NbMn in Cmmm, (010) facet, 13.4 Å film by GGA-PBEsol → magnetic moment per atom 0.33 μB/atom
CuFeI₄ in P2/m, atomically thin sheet, 1 layer by DFT-LDA → magnetic moment per atom 0.73 μB/atom
β-Co by GGA-PBE → magnetic moment per atom 1.61 μB/atom [experiment: saturation moment per atom = 1.7 μB (fcc, approximate value)]
NiCu in P4/nmm by GGA-PBEsol → magnetic moment per atom 0.17 μB/atom
CoAg in P6̄m2 by GGA-PBEsol → magnetic moment per atom 0.90 μB/atom
orthorhombic MnP by DFT-LDA → magnetic moment per atom 0.62 μB/atom [experiment: saturation moment per atom = 0.6 μB (B31, 2S per Mn from saturation magnetization)]
CoCuAl in F4̄3m, (110) facet, 7.9 Å film by GGA-PBE (remark: doubtful: the cells may differ in a second way, such as a distortion that only some of them made, so their differences needn't come from the stated change) → magnetic moment per atom 0.19 μB/atom
CoNiSi₂ in Pmm2, (110) facet, 6.5 Å film by GGA-PBEsol → magnetic moment per atom 0.02 μB/atom